Computed values

## hexagonal MoWTe$_4$ (space group P$\bar{6}$m2, No. 187)
GLLB-SC results
electron effective mass: 0.48 m0

## LiAgTaNbO6 (space group R3)
DFT (PBE) results
remark: doubtful
electron effective mass: 1.31 m0

## tetragonal SnHf$_4$GeSi$_2$O$_{16}$ (space group P$\bar{4}$m2, No. 115)
DFT (PBE) results
electron effective mass: 0.69 m0

## monoclinic AlGa$_2$InO$_6$ (space group Cm, No. 8), +2% (010) biaxial strain, out-of-plane dimension fixed
revPBE+D3(BJ) results
electron effective mass: 0.24 m0

## rhombohedral AgNaCl$_2$ (space group R$\bar{3}$m, No. 166)
DFT (PBE) results
electron effective mass: 0.36 m0

## tetragonal TaLaO$_4$ (space group P$\bar{4}$m2, No. 115)
DFT (r2SCAN) results
electron effective mass: 0.84 m0

## rhombohedral Ga$_2$InP$_3$ (space group R3, No. 146)
mBJ results
electron effective mass: 0.20 m0

## rhombohedral CdAlInO$_4$ (space group R3m, No. 160), fixed InAlZnO$_4$ cell
DFT (PBEsol) results
electron effective mass: 0.26 m0

## orthorhombic AlB$_3$N$_4$ (space group Imm2, No. 44), under 0.5 GPa pressure
GFN1-xTB (tight binding) results
electron effective mass: 1.13 m0

## α-quartz SiO$_2$
DFT (PBE) results
electron effective mass: 0.75 m0
experiment: SiO2 (amorphous): electron mass = 0.5 m_e (film, tunnelling effective mass, thermally grown thin oxide, Fowler-Nordheim tunnelling)

## monoclinic Sn$_2$GeSiO$_8$ (space group P2/m, No. 10), ε$_{biax}$ = +0.75% in the (001) plane
r2SCAN+D3(BJ) results
electron effective mass: 0.23 m0

## hexagonal ZrSc$_2$N$_2$S$_2$ (space group P$\bar{6}$m2, No. 187)
DFT (LDA) results
remark: doubtful
electron effective mass: 0.77 m0

## TiZrPtS$_6$, 2D form, isotropic in-plane strain of +3%
PBE+SOC results
electron effective mass: 1.03 m0

## GaTe, sheet
DFT (PBE) results
electron effective mass: 0.28 m0

## Rb3Na2Br5 (space group I4/mmm), +4.5% biaxial strain in the (001) plane
DFT (PBE) results
electron effective mass: 0.40 m0

## monoclinic Pb$_4$Se$_3$Te (space group C2/m, No. 12), +1.5% (100) biaxial strain, out-of-plane dimension fixed
DFT (PBEsol) results
electron effective mass: 0.12 m0

## orthorhombic NbBiSr$_2$O$_6$ (space group Pmm2, No. 25)
DFT (LDA) results
electron effective mass: 1.61 m0

## monoclinic SnCdO$_3$ (space group C2/m, No. 12), ε$_{biax}$ = -2% in the (001) plane
DFT (r2SCAN) results
electron effective mass: 0.20 m0

## GaBP2 (space group P-4m2)
DFT (r2SCAN) results
electron effective mass: 0.26 m0

## Ba2Al4AsP3 (space group P21), -1.5% uniaxial strain along [100], other dimensions held
PBE+D4 results
remark: doubtful: the k-points may have missed a band edge, or a crossing of bands
electron effective mass: 0.49 m0

## orthorhombic Al$_4$P$_3$As (space group Amm2, No. 38), ε$_{biax}$ = +1% in the (001) plane
GLLB-SC results
remark: doubtful
electron effective mass: 0.32 m0

## MgSnO2 (space group P4mm), at 4 GPa
PBEsol+D3 results
electron effective mass: 0.55 m0

## tetragonal HfSi$_5$N$_8$ (space group I$\bar{4}$, No. 82), fixed HfGe$_5$N$_8$ cell
DFT (r2SCAN) results
electron effective mass: 0.32 m0

## SnGeSiN4 (space group Pm), +2% biaxial strain in the (001) plane, other dimensions held
DFT (PBE) results
electron effective mass: 0.24 m0

## orthorhombic HfZrPbBaO$_6$ (space group Pmm2, No. 25), fixed BaPbZrTiO$_6$ cell
DFT (PBE) results
electron effective mass: 0.58 m0

## tetragonal ZnSnO$_2$ (space group P4/nmm, No. 129)
PBE+D3(BJ) results
electron effective mass: 0.38 m0

## orthorhombic TiMgGeO$_5$ (space group Amm2, No. 38), ε$_{biax}$ = -1.2% in the (010) plane
DFT (PBEsol) results
electron effective mass: 1.05 m0

## trigonal LuScO$_3$ (space group P$\bar{3}$m1, No. 164)
optB88-vdW results
electron effective mass: 1.19 m0

## trigonal Ge$_2$SbScTe$_5$ (space group P3m1, No. 156), +1% strain applied along the [1$\bar{1}$00] axis
rev-vdW-DF2 results
remark: doubtful
electron effective mass: 0.17 m0

## monoclinic TiZrLaKO$_6$ (space group P2/m, No. 10)
PBE+U results
electron effective mass: 0.76 m0

## W3MoSe6Te2 (space group P3m1), +1.5% biaxial strain in the (0001) plane, other dimensions held
PBE+D3(BJ) results
remark: doubtful
electron effective mass: 0.70 m0

## hexagonal MoSeTe (space group P$\bar{6}$m2, No. 187), ε$_{biax}$ = +0.5% in the (0001) plane
PBE+D3(BJ) results
electron effective mass: 0.71 m0